Al on Zn's site in Zn4V2O9 (P21) (site 2a at 0.28 0.7 0.39) was studied in HSE06 (remark: further charges may be stable), where its (+/0) level relative to the valence band maximum equals 2.72 eV and its (+/0) level's depth below the conduction band minimum equals 1.27 eV.
F vacancy in Mg2(SeO3)F2 (Pnma) was studied in r2SCAN with HSE06 band edges (remark: further charges may be stable), where its (+/0) level relative to the valence band maximum equals 4.97 eV, its (+/0) level's depth below the conduction band minimum equals 1.84 eV, its (0/-) level relative to the valence band maximum equals 5.17 eV and its (0/-) level's depth below the conduction band minimum equals 1.64 eV.
Within r2SCAN with HSE06 band edges, an oxygen vacancy (V_{O}) in BaHI3O9 (No. 14) (Wyckoff position 4e at (0.23, 0.63, 0.49)) (remark: further charges may be stable) is found to have a (2+/+) level relative to the valence band maximum of 1.61 eV, a (2+/+) level's depth below the conduction band minimum of 3.12 eV, a (+/0) level relative to the valence band maximum of 1.67 eV and a (+/0) level's depth below the conduction band minimum of 3.07 eV.
Within HSE06, a copper vacancy (V_{Cu}) in AgCu2PS4 (No. 121) is found to have a (0/-) level relative to the valence band maximum of 0.10 eV and a (0/-) level's depth below the conduction band minimum of 2.43 eV.
Within PBE0, the carbon–silicon complex (C_{O}–Si_{In}) in bixbyite In2O3 (No. 206) (remark: C_O–Si_In(+5) has rearranged away from the named sites; C_O–Si_In(+5) may not be converged; C_O–Si_In(+4) has rearranged away from the named sites) is found to have a (5+/4+) level relative to the valence band maximum of 2.31 eV.
Within r2SCAN with HSE06 band edges, La on Rh's site in LaRhO3 (Pnma) is found to have a (+/0) level relative to the valence band maximum of 0.29 eV and a (+/0) level's depth below the conduction band minimum of 1.84 eV.
Ag vacancy in TbErAg2Se4 (Cmm2) was studied in HSE06 (remark: 4f levels left out), where its (0/-) level relative to the valence band maximum equals 0.02 eV and its (0/-) level's depth below the conduction band minimum equals 1.80 eV.
A substitutional sulfur impurity at the phosphorus site (S_{P}) in AlSiP3 (No. 62) (Wyckoff position 4c at (0.11, 0.25, 0.09)) was studied in r2SCAN with HSE06 band edges, where its (+/0) level relative to the valence band maximum equals 0.86 eV and its (+/0) level's depth below the conduction band minimum equals 0.01 eV.
Within r2SCAN+rVV10 with HSE06 band edges, a substitutional thulium impurity at the cadmium site (Tm_{Cd}) in silver cadmium gallium selenide (AgCd2GaSe4) (No. 121) (remark: 4f levels left out) is found to have a (+/0) level relative to the valence band maximum of 1.43 eV and a (+/0) level's depth below the conduction band minimum of 0.01 eV.
Within HSE06, an oxygen vacancy (V_{O}) in KAu(IO3)4 (No. 5) (Wyckoff position 4c at (0.03, 0.43, 0.2)) (remark: further charges may be stable) is found to have a (2+/0) level relative to the valence band maximum of 1.76 eV and a (2+/0) level's depth below the conduction band minimum of 1.97 eV.
Interstitial Ga in SrGa2O4 (P21/c) was studied in HSE06, where its (3+/+) level relative to the valence band maximum equals 2.96 eV and its (3+/+) level's depth below the conduction band minimum equals 1.61 eV.
Within HSE06, a silver vacancy (V_{Ag}) in α-AgGaO2 is found to have a (0/-) level relative to the valence band maximum of 0.09 eV and a (0/-) level's depth below the conduction band minimum of 1.93 eV.
Within HSE06, S vacancy in Zn2TeS (Cm) (site 2a at 0.92 0 0.28) is found to have a (2+/0) level relative to the valence band maximum of 0.93 eV, a (2+/0) level's depth below the conduction band minimum of 1.17 eV, a (0/2-) level relative to the valence band maximum of 1.62 eV and a (0/2-) level's depth below the conduction band minimum of 0.48 eV.
Within HSE06, interstitial potassium (K_{i}) in cubic CsK2Sb is found to have a (+/0) level relative to the valence band maximum of 1.76 eV and a (+/0) level's depth below the conduction band minimum of 0.01 eV.
Within DD-RSH-CAM, ruthenium at an interstitial site (Ru_{i}) in anatase TiO2 (remark: further charges may be stable) is found to have a (3+/2+) level relative to the valence band maximum of 2.97 eV, a (3+/2+) level's depth below the conduction band minimum of 1.67 eV, a (2+/0) level relative to the valence band maximum of 4.30 eV and a (2+/0) level's depth below the conduction band minimum of 0.34 eV.
Within HSE06, hydrogen at an interstitial site (H_{i}) in ordered Hg0.5Zn0.5S (No. 31) is found to have a (+/0) level relative to the valence band maximum of 1.48 eV and a (+/0) level's depth below the conduction band minimum of 0.01 eV.
Within r2SCAN with HSE06 band edges, a substitutional tin impurity at the indium site (Sn_{In}) in calcium indium fluoride (CaIn2F8) (No. 12) is found to have a (+/-) level relative to the valence band maximum of 5.46 eV and a (+/-) level's depth below the conduction band minimum of 1.44 eV.
Within r2SCAN, the oxygen–oxygen complex (O_{N}–O_{N}) in beta-Si3N4 (No. 176) (remark: the host may rearrange around O_N–O_N(-2); some electrons of O_N–O_N(-3) may be the host's own) is found to have a (2-/3-) level relative to the valence band maximum of 4.74 eV.
O on S's site in rock-salt MgS (Fm-3m) was studied in r2SCAN with HSE06 band edges, where its (+/0) level relative to the valence band maximum equals 0.07 eV and its (+/0) level's depth below the conduction band minimum equals 3.73 eV.
A lithium vacancy (V_{Li}) in Li4InAsO6 (No. 5) (position 2a, x/a = 0, y/b = 0.29, z/c = 0) was studied in r2SCAN with HSE06 band edges (remark: further charges may be stable), where its (0/-) level relative to the valence band maximum equals 1.32 eV and its (0/-) level's depth below the conduction band minimum equals 3.58 eV.
Within r2SCAN+rVV10 with HSE06 band edges, a substitutional tin impurity at the bismuth site (Sn_{Bi}) in calcium bismuth fluoride (Ca2BiF) (No. 14) (remark: further charges may be stable) is found to have a (0/-) level relative to the valence band maximum of 0.58 eV and a (0/-) level's depth below the conduction band minimum of 0.97 eV.
Within HSE06, a substitutional beryllium impurity at the aluminum site (Be_{Al}) in aluminum arsenide (AlAs) is found to have a (0/-) level relative to the valence band maximum of 0.10 eV and a (0/-) level's depth below the conduction band minimum of 2.00 eV.
Be on Al's site next to Be on Al's site in wurtzite AlN (P63mc) was studied in r2SCAN, where its (-/2-) level relative to the valence band maximum equals 1.37 eV.
A substitutional nitrogen impurity at the germanium site (N_{Ge}) in ordered Ge0.4375Si0.5625 (No. 6) (1b site (0.38, 0.5, 1.0)) was studied in HSE06 (remark: further charges may be stable), where its (0/-) level relative to the valence band maximum equals 0.58 eV and its (0/-) level's depth below the conduction band minimum equals 0.41 eV.